[r2SCAN] Ag at the (11-22)[1-100] symmetric tilt grain boundary in hcp Ru, one solute atom per 0.95 nm² (remark: not checked against measurements; the host has moments that may be an artifact): solute energy at the fracture surface, left in place after cleavage, relative to substitutional solution in bulk Ru (negative = segregates) = -2.17 eV